{"compound": "a single B adatom on bare β-Mo2N(001)", "method": "rev-vdW-DF2", "minimum adatom–Mo distance in the ground-state adsorption geometry [angstrom]": 2.14, "zad − z_top(clean) at the lowest-energy site [angstrom]": 0.31, "Bader charge q in the most favorable site [e]": -0.78, "absolute Hirshfeld spin moment of the adatom at its most stable site [μ_B]": 0.00}
{"compound": "a single Nb adatom on Mo(100)", "method": "PBEsol", "shortest adatom–Mo bond length at the saddle point of the hop with the lowest activation energy [angstrom]": 2.31, "adatom height at the transition state of the easiest hop, relative to the clean surface's outermost atom [angstrom]": 1.13, "Bader charge at the saddle point for the most favorable hop [e]": 0.30, "magnitude of the Hirshfeld atomic spin population N↑ − N↓ of the adatom at the easiest hop's saddle point [μ_B]": 0.00}